Calculations on FeNiYCaO6 in Pc, no. 7 with r²SCAN+U yield an electron mass in the lightest direction of 0.71 mₑ, an electron mass in the heaviest direction of 1.23 mₑ, a density-of-states mass of the electrons of 1.88 mₑ, an electrons' distance to the next band at their edge of 0.32 eV, an electrons' least distance to the next band, among the states near their edge of 0.05 eV and a distance from the electrons' edge to the other spin's of 1.33 eV.